Computed values

Compound	Symmetry	Case	Functional	Density of electronic states g(E) within roughly 0.2 eV on either side of the Fermi level [states/eV per atom]	DOS spin polarization near EF [%]	Highest spin moment of any atom [μ_B]
rutile VO2	P42/mnm	(001) surface, 7.0 Å film	PBEsol	0.473	81.03	0.913